First-principles data

[AM05] Cd3Zn3S2Se4 [P3m1]: E_f = -0.6 eV atom⁻¹
[r2SCAN+SOC] LaAuS2 [Pmma]: E_f = -1.5 eV atom⁻¹
[AM05] HgGeF6 [R-3]: E_f = -2.2 eV atom⁻¹
[PBEsol] ordered Ga0.5Al1.5PBi [R3m]: E_f = -0.1 eV atom⁻¹
[AM05] Ti3NbN4 [Pmm2] (remark: doubtful: it includes the strain energy of another functional's geometry): E_f = -1.4 eV atom⁻¹
[r2SCAN+SOC] Hf4N4At3Br [Fmm2] (remark: doubtful: it includes the strain energy of another functional's geometry): E_f = -1.6 eV atom⁻¹
[SevenNet-l3i5 (machine-learned potential)] CuGaSeTe [I212121]: E_f = -0.4 eV atom⁻¹
[LDA] CaMgS2 [Cmcm]: E_f = -1.9 eV atom⁻¹
[HSE06] HfNbV4 [F-43m]: E_f = 0.0 eV atom⁻¹
[HSE06] Sr2IrRuFe2Si4 [C222]: E_f = -0.5 eV atom⁻¹
[SevenNet-l3i5+D3(BJ) (machine-learned potential)] YCd2SbO6 [R3]: E_f = -1.9 eV atom⁻¹
[HSE06] ordered In1.5Ga1.5N2As [P3m1] (remark: doubtful: it includes the strain energy of another functional's geometry): E_f = 0.0 eV atom⁻¹
[BEEF-vdW] RhPdZnGe [P4mm]: E_f = -0.4 eV atom⁻¹
[optB88-vdW] Sr6Te3S2Se [C2] (remark: doubtful: it includes the strain energy of another functional's geometry): E_f = -2.1 eV atom⁻¹
[MS-PBEl] MgHgSe2 [P3m1]: E_f = -0.7 eV atom⁻¹
[HSE06] K2Pb2S3 [C2/m]: E_f = -0.8 eV atom⁻¹
[r2SCAN] Ga5Sb3Se3 [Pmm2]: E_f = -0.4 eV atom⁻¹
[PBEsol] ZnS2 [Pa-3]: E_f = -0.4 eV atom⁻¹
[HSE06] Al4N2PSb [Pm] (remark: doubtful: it includes the strain energy of another functional's geometry): E_f = -0.6 eV atom⁻¹
[r2SCAN+rVV10] YZn3P3 [P63/mmc]: E_f = -0.7 eV atom⁻¹
[r2SCAN] Ag3Tl3Te4Se2 [C2/m]: E_f = -0.1 eV atom⁻¹
[RPA@r2SCAN] ordered Na0.25Li1.75O [Imm2]: E_f = -1.9 eV atom⁻¹
[r2SCAN] 6H-ZnS [P63mc]: E_f = -1.0 eV atom⁻¹ [experiment: ZnS (sphalerite, F-43m): formation enthalpy -205.98 kJ/mol (298.15 K)]
[HSE06] ordered K3AuI0.5Br1.5 [C2]: E_f = -1.3 eV atom⁻¹
[WC] V2WSi6 [C222]: E_f = -0.5 eV atom⁻¹
[r2SCAN+D3(BJ)] LaNbS4 [I41/a] (remark: doubtful: it includes the strain energy of another functional's geometry): E_f = -1.6 eV atom⁻¹
[r2SCAN] CuIn3P2S2 [P-4m2]: E_f = -0.5 eV atom⁻¹
[LDA] ordered Ga0.5Al0.5As0.75Sb0.25 [Cmm2]: E_f = -0.3 eV atom⁻¹
[PBEsol] Sc4Bi2AsTe [Cmmm]: E_f = -1.0 eV atom⁻¹
[r2SCAN] ordered HgS0.6Se0.2Te0.2 [R3m]: E_f = -0.2 eV atom⁻¹
[PET-OMAD-S+D3(BJ) (machine-learned potential)] LiLaNBr [R3m]: E_f = -1.5 eV atom⁻¹
[HSE06] BaAg2Al [R-3m]: E_f = -0.2 eV atom⁻¹